{"compound": "beta-Si3N4", "space_group": "P63/m", "system": "C on Si's site next to P on Si's site, charge +1, Cs symmetry", "method": "HSE06 at r2SCAN's lattice", "mean separation of the defect's carbon atom from 3 neighbouring nitrogen atoms [Å]": 1.393, "minimum P-N bond distance at the defect site [Å]": 1.544}